Calculated properties

According to DFT-PBEsol, W_Ru at the Σ3 (112)[1-10] STGB in CsCl-type RuAl (one solute atom per 0.87 nm²) (remark: not checked against measurements) has an E_seg,min (from a substitutional site in bulk RuAl, negative if bound) of -0.72 eV.